| Crystal | Space group | Case | Functional | Remark | Result |
|---|---|---|---|---|---|
| amorphous InGaZnO4 | - | O atom (bonded to 1 In, 1 Ga and 1 Zn; 3.11 Å from the defect) at interstitial H (charge -1; as H on metal; nearest metals In at 1.8 Å, In at 1.9 Å, Ga at 3.1 Å, Ga at 3.2 Å and Zn at 3.4 Å) | r2SCAN | such values missed their lab check; a learned potential made the glass; usually not the lowest form at this charge; includes a lasting rearrangement of the glass | ¹⁷O C_Q 5.06 MHz; electric field gradient asymmetry parameter 0.48 |
| alpha-quartz SiO2 | P3221 | vacancy of O next to a vacancy of Si, net spin 1 μB at charge +1 and 0 μB at charge 0 | r2SCAN | one charge is never the lowest (negative U); such barriers missed their lab check, and real ones can be far lower | ΔEb for electron capture, q = +1 (classical, from potential energy curves along the configuration coordinate) 2.42 eV |